Computed values

Task: estimate the r2SCAN result for ZrTiCr2Ge2 in P4/nmm.
Answer: mean atomic volume 16.3 Å^3/atom

Q: What does r2SCAN give for Gd2IrO5 in Pnma?
A: The mean atomic volume is 14.1 Å^3/atom.

Task: estimate the r2SCAN+rVV10 result for BiRhO3 in Cmcm.
Answer: heat of formation -1.17 eV/atom

Q: What does r2SCAN+rVV10 give for TaSe in #12?
A: The magnetic moment per atom is 0.00 μB/atom.

Task: estimate the PBEsol result for antiperovskite Co3MgC.
Answer: bulk modulus K 219 GPa

Q: What does r2SCAN give for VCu2Au in P63/mmc?
A: The magnetic moment per atom is 0.00 μB/atom.

Q: What does r2SCAN give for ReB2-type WB2 in P63/mmc?
A: The heat of formation is -0.37 eV/atom.

Task: estimate the r2SCAN result for GaMn3SiTe6 in #159.
Answer: G-modulus 18 GPa and Young's modulus of elasticity 47 GPa

In the lab, Sb2O5 (phase not stated) shows a band gap of 3.0 eV (anodic passive film on the metal).
Task: estimate the r2SCAN+rVV10 result for Sb2O5 in C2/c.
Answer: calculated electronic band gap 1.41 eV

Task: estimate the HSE06 result for ZrKRbCl3F3 in #147.
Answer: calculated electronic band gap 6.12 eV

Task: estimate the r2SCAN+U result for Co3Cu2O4 in #29.
Answer: site magnetic moment (max.) 2.46 Bohr magnetons, net magnetization 0.00 T and ferromagnetic stabilization energy relative to the lowest competing magnetic order -43 meV per magnetic atom

Task: estimate the r2SCAN+rVV10 result for InSiPS2 in #156.
Answer: heat of formation -0.52 eV/atom

Q: What does r2SCAN give for Nb4B in #63?
A: The D_calc is 8.05 g/cm3, the energy relative to the most stable decomposition products is 152 meV per atom, the cohesive energy is 6.59 eV/atom and the electronic DOS g(E_F) is 0.83 per eV per atom.

Task: estimate the r2SCAN+rVV10 result for InCuBiSe4 in #11.
Answer: D_calc 6.23 g/cm3, energy relative to the most stable decomposition products 95 meV per atom, cohesive energy 3.24 eV/atom and electronic DOS g(E_F) 0.49 per eV per atom

Q: What does r2SCAN give for MoNbO2 in #14?
A: The heat of formation is -2.00 eV/atom.

Q: What does PBEsol give for CrTiGe(0001) surface in #189?
A: The surface formation energy is 2.34 J/m^2.